Simulation summary

Formula, Symmetry, Method, Mean interband ε2 from 800 to 2500 nm
CS3Ti3, No. 11, r2SCAN, 15
ordered W0.5Mo0.5Ge2, No. 123, r2SCAN, 5.0
IrZnGa2, Cmcm, r2SCAN, 21
Sc2SiSe, R-3m, r2SCAN, 17
ScVRh4Ga2, P4/mmm, r2SCAN, 29
Ni4Pt3V2, No. 12, r2SCAN, 63
B2Nb3Ru5, No. 127, r2SCAN, 17
WMo2MnB4, Amm2, r2SCAN, 42